First-principles data

With optB88-vdW//PBE0-D3(BJ), we obtain for the gas-phase reaction SiI3OCH(CH2N(CH3)2)(CH3) → SiI3OC(CH2)(CH3) + HN(CH3)2 (remark: not checked against measurements) a reaction enthalpy at 298 K of 73.5 kJ/mol. With optB86b-vdW, we obtain for AP-stacked bilayer PtS2 along the sliding path from AbC AcB to AbC BaC (strain: -4% biaxial, stacking order: bottom → top, anions: uppercase) (remark: not checked against measurements) a lattice constant (fixed at the lone layer's with this strain) of 3.402 Å, a change in the electrostatic potential step (vacuum above minus below) of -175.7 mV, a switchable 2D polarization (half the magnitude of the change in the vertical dipole per area) of 0.778 pC/m, a 2D elastic constant C11 of one layer of 92.0 N/m and a 2D elastic constant C12 of one layer of 32.8 N/m. With HSE06 on r²SCAN+rVV10 geometries, we obtain for polar orthorhombic ZrO2 (space group Pca2₁) ((111) thin film, -1% epitaxial strain, lowest unconstrained path found for ferroelectric switching of 32 f.u.) a computed band gap (at the transition state) of 5.62 eV. With scalar-relativistic ωB97M-V, we obtain for an isolated neutral Ne–W atom pair (lowest electronic state found, head-on collision, vs. center-of-mass energy) (remark: not checked against measurements) a distance of closest approach (at 1000 eV) of 0.512 Å and a distance of closest approach (at 3000 eV) of 0.3506 Å. With harmonic transition-state theory on RPBE//rev-vdW-DF2, we obtain for the reaction Rh(CH3C(O)CC(CH3)O)(acac)2* → Rh(acac)2* + CH3C(O)CC(CH3)O* on Al/Rh-terminated RhAl(110) (acac: acetylacetonate) (remark: the barrier may be too low, as DFT didn't follow the whole path; the barrier may be far too high, as the path may not begin at the reactant's lowest pose; the saddle is mainly another motion than the bond's breaking) a log10 of the backward rate constant in s⁻¹ (300 °C, per site at unit coverages) of 8.9. With RPBE//rev-vdW-DF2, we obtain for dissociation of adsorbed AlClI into AlI* and Cl* on Al-terminated Al3Ti(110) an activation barrier from the adsorbed reactant of 0.37 eV. Calculations on the reaction [C4H9S]* + HfI4 → I* + [C4H9S]HfI3 at a full inhibitor layer of butanethiol (bound by BuSH + OH* → C4H9S* + H2O; 3.3 per nm²) on amorphous HfO2 with 6.7 OH per 100 Å² of surface (cell footprint 1.19 nm², gas pressure set to 10 Pa) with transition-state theory on r²SCAN+rVV10 (remark: not checked against measurements; from a constrained structure, not a true saddle; in the adsorbed product the ligand only bridges to the surface; one patch of a glass that a learned potential made; with estimated vibrations) yield a log10 of the reverse rate constant in s⁻¹ (250 °C) of 8.8. With RPBE ΔSCF on r²SCAN+rVV10 geometries, we obtain for an Al atom (bonded to 3 N, and to 2 Ru and Al of the surface) of intact adsorbed Al(NMe2)3 on bare RuAl(110) surface (θ = 1.00 nm⁻²) (remark: its lab check passed, but had no case like this) a core-level Al 2p3/2 binding-energy shift (relative to the substrate's own line) of 1.63 eV. With DD-r²SCAN, we obtain for a Si-site vacancy (V_Si) in zinc-blende SiGe (ordered-alloy cell, spin magnetization 2 μB with defect charge 0 and 3 μB with defect charge -1, defect charge 0 taken in a metastable atomic arrangement) (remark: the spin is unsure; such barriers missed their lab check, and real ones can be far lower) a Marcus capture barrier (electron capture at charge 0) of 1.31 eV and a Marcus capture barrier (hole capture at charge -1) of 0.16 eV. With optB86b-vdW on r²SCAN geometries, we obtain for Si on Al's site in Ti2AlC (P63/mmc) (remark: not checked against measurements) a solution energy (against bulk Si and bulk Al) of -0.38 eV. Calculations on w-Al0.75Sc0.25N with 6.25% O on the anion sublattice and 2.08% compensating vacancies on the cation sublattice ((0001) film, in-plane biaxial strain +1%, a single quasi-random Al35Sc12N45O3 configuration) with GGA-PBEsol (remark: the same calculation in r2SCAN+rVV10 missed its lab check) yield an electromechanical coupling kt² of 20.4 %. With harmonic transition-state theory on RPBE//rev-vdW-DF2, we obtain for the reaction Rh(acac)(cod)* → Rh(CH3C(O)CHC(CH2)O)(cod)* + H* on Rh(111) precovered with 3.8 NH per nm² (1.57 nm² cell, acac: acetylacetonate, cod: 1,5-cyclooctadiene) (remark: the barrier may be too high, as the path starts above the reactants' lowest state; may be too fast, as any rise to the separated fragments isn't counted; the reactant is unbound in this method, so this means little) a log10 of the forward rate constant in s⁻¹ (200 °C) of 5.2, a log10 of the forward rate constant in s⁻¹ (300 °C) of 6.6 and a log10 of the forward rate constant in s⁻¹ (400 °C) of 7.6. With ωB97M-V//ωB97X-D3(BJ), we obtain for Ni(O)H → NiH + O (gas phase) (remark: not checked against measurements; a ground state's spin is unsure) a bond dissociation energy at 0 K of 2.85 eV. Calculations on substitutional P on the Se site adjacent to the H interstitial (P_Se–H_i) in 2H-WSe2 (2H structure, cell fixed at measured values, net charge 0, local symmetry C_3v) with HSE yield a bond length P-H (at the defect) of 1.406 Å. With r²SCAN + spin-orbit coupling + Boltzmann transport, we obtain for ZrCo2Si2 (I4/mmm) (remark: the same calculation in r2SCAN missed its lab check) an electron mean free path at 295 K, as ρλ over the phonon-limited resistivity (along a) of 9.62 nm, an electron mean free path at 295 K, as ρλ over the phonon-limited resistivity (along c) of 11.6 nm, a current-weighted electron mean free path at 295 K (along a) of 11.0 nm and a current-weighted electron mean free path at 295 K (along c) of 12.2 nm. With r²SCAN, we obtain for a Zn atom (bonded to 4 O at 1.91 to 2.12 Å) in a-InGaZnO (In:Ga:Zn = 1:3:6) (undefected host, quenched structure no. 1) (remark: such values missed their lab check; a learned potential made the glass) a quadrupole coupling C_Q of ⁶⁷Zn of 21.8 MHz and a field-gradient asymmetry η of 0.73.